DFT results

W substituting for Si at the (113) twin boundary in C54 TiSi2, one solute atom per 0.72 nm², with a the shortest axis and c the longest by DFT-PBEsol (remark: not checked against measurements; the fracture surfaces are metastable) => effect of solute on work of separation, per solute atom, Rice-Wang (positive = cohesion-enhancing, negative = embrittling), without solute rearrangement to other surface sites 1.25 eV
gaseous bis(1-dimethylamino-2-methyl-2-propoxo)germanium (Ge(dmamp)2), C atom (bonded to 3 H and N; the lower in binding energy of 2 such; one of 2 alike), isolated gas-phase molecule by RPBE ΔSCF on r²SCAN+rVV10 geometries => C 1s binding energy (referenced to the vacuum level, calibrated to one measured line) 290.77 eV, C 1s BE shift from C with 4 bonded H neighbors in CH4 vapor -0.07 eV
the reaction Mo(CH2CHCH2)Cp(CO)* → Mo(CH2CHCH2)(Cp)* + CO* on Mo(111) by harmonic transition-state theory on RPBE//rev-vdW-DF2 (remark: a lower minimum than the products' lies just after the saddle) => base-10 logarithm of the per-site reverse rate constant in s⁻¹ at 300 °C and unit coverages 8.1
CN substituting for S in freestanding monolayer 2H-WS2 by r²SCAN+rVV10 + SOC (remark: such values missed their lab check) => trap level E_t − E_v (+/0) 0.32 eV, donor ionization energy (+/0) 1.40 eV, defect level ε(+1/0) with respect to the vacuum level -5.41 eV, acceptor ionization energy (0/-) 1.44 eV, trap depth E_c − E_t (0/-) 0.27 eV, defect level ε(0/-1) with respect to the vacuum level -4.28 eV